DFT results

We ran r²SCAN with half a core hole on an O atom (neighbours Ga at 1.75 Å (which has 3 O), Zn at 1.98 Å (5 O), Zn at 2.01 Å (4 O); 3.06 Å from the defect) at an O vacancy (charge +2; the missing O was bonded to 2 Ga and 1 Zn; nearest metals Ga at 2.3 Å, Ga at 2.8 Å, Zn at 3.4 Å and In at 4.0 Å) in amorphous InGaZnO4 with a low mass density of 5.24 g cm⁻³ (1 eV broadening, energy scale calibrated to ZnO's measured peak) (remark: not checked against measurements; a learned potential made the glass) and found that its peak absorption cross section at the oxygen K edge (1st peak out of 4) is 0.53 Mb, its σ_abs at O K-edge peak 2 of 4 is 0.89 Mb, its O K-edge absorption cross section at the 3rd of 4 peaks is 0.79 Mb and its maximum cross-section of the 4th of 4 peaks in the O K-edge absorption spectrum is 1.01 Mb.